Simulation summary

At the WC level, HgNa2SiSSe3 [Cm] shows a computed energy band gap of 0.52 eV. Experimentally, unstrained CdO (rocksalt, Fm-3m) has a band gap of 0.84 eV (300 K, indirect). According to PBEsol, rock salt cadmium oxide (ε_biax = -0.8% in the (001) plane) has a computed energy band gap of 0.00 eV.